Calculations on a freestanding (001)-oriented tetragonal HfO2 (P42/nmc) thin film with a thickness of 6 cation layers (orientation referred to a 3.6 Å × 3.6 Å × 5.2 Å cell, in-plane strain εxx = εyy = -3%, uncovered faces) with r²SCAN+rVV10 (remark: the same calculation in HSE06 missed its lab check; the k-mesh can miss a band edge) yield an IE from the bulk valence band edge (two-face mean) of 8.27 eV.
With one-shot HSE06 on r²SCAN+rVV10 orbitals and geometries, we obtain for a vacuum-separated ZrO2 (111) slab containing 5 cation planes and constructed from the non-centrosymmetric orthorhombic structure (space group Pca2_1) (polar axis along c, 1 O per surface replaced by 2 Cl each, per 46 Å² cell) (remark: this method missed its lab check; it may have no barrier to the lower form; only metastable; the k-mesh can miss a band edge) an ionisation energy from the bulk band edge (polarisation's positive face) of 8.02 eV and an E_vac − E_VBM(bulk) at the negative polar surface of 9.62 eV.
Calculations on a vacuum-separated Hf0.5Zr0.5O2 (001) slab containing 12 cation planes and constructed from the non-centrosymmetric orthorhombic structure (space group Pca2_1) (Ps along c, interleaved Hf and Zr atomic layers, H⁺(ads) on the negative surface and OH⁻(ads) on the positive, 1 each per 26 Å² cell) with r²SCAN+rVV10 (remark: the same calculation in HSE06 missed its lab check; sensitive to the arrangement of H; the k-mesh can miss a band edge) yield an ionisation energy from the bulk band edge (polarisation's positive face) of 7.04 eV and an E_vac − E_VBM(bulk) at the negative polar surface of 6.42 eV.